Calculated properties

The (10-12) surface of Mn2AlC in P63/mmc was studied in DFT-r2SCAN, where its surface energy σ equals 1.9 J/m².

Within DFT-r2SCAN, a (0001) slab of rosiaite-type calcium metaantimonate is found to have a surface energy σ of 0.9 J/m².

A (111) slab of Zr$_3$Se$_4$ in Cmmm was studied in DFT-r2SCAN (remark: perhaps lowered by a distortion), where its surface energy σ equals 0.6 J/m².

Within DFT-r2SCAN, a (101) slab of HfMoSi in Pnma is found to have a surface energy σ of 2.5 J/m².

A (101) slab of Y$_2$Ir$_2$Si in C2/c was studied in DFT-r2SCAN, where its surface energy σ equals 1.4 J/m².

The (100) surface of Ag2GaAlS4 in I-4 was studied in DFT-r2SCAN, where its surface energy σ equals 0.8 J/m².

Within r2SCAN+rVV10, a (110) slab of calcium dihydroxide (Ca(OH)$_2$) in P2$_1$/c is found to have a surface energy σ of 0.6 J/m². In the lab, Ca(OH)2 (P-3m1) shows a mean surface energy of 1.18 J/m² (296 K, total surface energy, heat of solution).

A (20$\bar{1}$) slab of TaCo$_2$B$_2$ in C2/m was studied in DFT-r2SCAN, where its surface energy σ equals 2.8 J/m².

Within r2SCAN+rVV10, the (210) surface of orthorhombic MgGeN2 in Pna21 (remark: may be polar) is found to have a surface energy σ of 2.2 J/m².

Within DFT-r2SCAN, a (110) slab of NaTlBi$_2$ in P4/mmm is found to have a surface energy σ of 0.3 J/m².

Within DFT-r2SCAN, a (100) slab of YZrFe$_4$ in F$\bar{4}$3m is found to have a surface energy σ of 2.1 J/m².

Within r2SCAN+rVV10, a (20$\bar{3}$) slab of bismuth diselenide (BiSe$_2$) in C2/m (remark: may be polar) is found to have a surface energy σ of 0.5 J/m².

The (210) surface of Mg2SnGeN4 in Pc was studied in DFT-r2SCAN (remark: may be polar), where its surface energy σ equals 1.8 J/m².

A (101) slab of ordered Ge$_{0.3125}$Si$_{0.6875}$ in P1 was studied in DFT-r2SCAN (remark: may be polar), where its surface energy σ equals 1.5 J/m².

Within r2SCAN+rVV10, a (100) slab of cotunnite-type barium chlorobromide is found to have a surface energy σ of 0.4 J/m².

Within DFT-r2SCAN, a (21$\bar{3}$0) slab of YNi$_4$Ga$_6$ in P$\bar{6}$m2 (spin-restricted) is found to have a surface energy σ of 1.4 J/m².

Within DFT-r2SCAN, a (001) slab of Gd$_3$Pd$_4$Zn$_4$ in Immm is found to have a surface energy σ of 1.2 J/m².

Within DFT-r2SCAN, the (103) surface of Y2Zr8O19 in P-4m2 is found to have a surface energy σ of 1.2 J/m².

Within r2SCAN+rVV10, a (021) slab of ZnSnSbP in Cc is found to have a surface energy σ of 0.7 J/m².

Within r2SCAN+rVV10, a (010) slab of ZnSnAsP in I2$_1$2$_1$2$_1$ is found to have a surface energy σ of 0.9 J/m².

The (010) surface of Rb2SiS3 in C2/m was studied in DFT-r2SCAN, where its surface energy σ equals 0.2 J/m².

The (10-11) surface of NaInSe2 in R-3m was studied in DFT-r2SCAN, where its surface energy σ equals 0.4 J/m².

A (01$\bar{1}$4) slab of Sc$_3$CuGa$_2$ in P$\bar{3}$m1 was studied in DFT-r2SCAN, where its surface energy σ equals 1.4 J/m².

A (110) slab of FePd$_6$Bi in Fm$\bar{3}$m was studied in DFT-r2SCAN, where its surface energy σ equals 1.4 J/m².

Within DFT-r2SCAN, a (10$\bar{1}$4) slab of YSc(BO$_3$)$_2$ in R$\bar{3}$ is found to have a surface energy σ of 0.9 J/m².

A (11$\bar{2}$0) slab of ordered CdSe$_{0.8}$S$_{0.2}$ in P3m1 was studied in r2SCAN+rVV10, where its surface energy σ equals 0.5 J/m².

A (110) slab of α-manganese(II) molybdate in C2/m was studied in r2SCAN+U, where its surface energy σ equals 0.3 J/m².

A (20$\bar{2}$1) slab of HfNiGa in P$\bar{6}$2m (spin-restricted) was studied in DFT-r2SCAN, where its surface energy σ equals 2.1 J/m².

Within r2SCAN+rVV10, a (100) slab of Li$_4$SnSe$_4$ in Pnma is found to have a surface energy σ of 0.4 J/m².

A (111) slab of C15 RbBi$_2$ was studied in DFT-r2SCAN, where its surface energy σ equals 0.2 J/m².

A (100) slab of Li$_2$AgF$_6$ in P4$_2$/mnm was studied in DFT-r2SCAN, where its surface energy σ equals 0.5 J/m².

A (12$\bar{2}$) slab of Ni$_6$Pt$_5$ in P1 was studied in DFT-r2SCAN, where its surface energy σ equals 1.8 J/m².